DFT results

scheelite-type thallium(I) perrhenate, element: O / r2SCAN, with a core hole / mean O 1s binding energy with a core hole 528.97 eV / range of the O 1s binding energies over the sites 0.00 eV